Within sX-LDA, monoclinic ordered AgAl0.75Ga0.25S2 (No. 5) (remark: doubtful: it includes the strain energy of another functional's geometry) is found to have an energy of mixing ΔE_mix (reference states: AgGaS2 and AgAlS2, both in space group I-42d) of 0.332 meV atom⁻¹. monoclinic ordered AgAl0.5Ga0.5S2 (No. 5) was studied in r2SCAN, where its energy of mixing ΔE_mix (reference states: AgGaS2 and AgAlS2, both in space group I-42d) equals 1.336 meV atom⁻¹.